According to r²SCAN on r²SCAN+rVV10 geometries, the reaction Hf-N + H2O → Hf-OH + H-N of one molecule with one Hf-N bond in Hf2Si2O5N2 in non-crystalline form (scissile bond 2.01 Å, one site picked for a low-lying TS, Hf reaction center bound to 3 O and 2 N, departing N bound to 4 Hf at 96°, 103° and 151° from the scissile bond) (remark: barely checked against measurements; a learned potential made the glass; other bonds change too; probably about 0.2 eV too low, to judge by coupled cluster on molecules; the search is unsure in glasses with a metal; the attacked bond doesn't fully break) has a saddle-point energy (isolated molecule + pristine glass taken as zero) of -0.43 eV and a barrier to reaction from the molecule's energetically most favourable state beside the bond of 0.16 eV. According to r²SCAN molecular dynamics, one impact of a neutral 25 eV Ar atom on rearranged form of amorphous Si3N4 with NH2 and NH (incident along the normal, aimed at a point 0.1 Å from the highest Si atom, on a line that passes 0.60 Å from H 0.7 Å above the top and 0.66 Å from N at the top, slab at 0 K, depths below the host's highest atom, negative above it) (remark: one trajectory, not a mean; a learned potential made the glass) has a projectile nearest-neighbour distance after 36.8 fs of 2.36 Å, a projectile nearest-neighbour distance after 50.7 fs of 2.11 Å, a projectile nearest-neighbour distance after 80.8 fs of 2.53 Å, a projectile nearest-neighbour distance after 108.7 fs of 2.57 Å, a projectile nearest-neighbour distance after 153.9 fs of 2.85 Å and a projectile nearest-neighbour distance after 174.7 fs of 3.50 Å.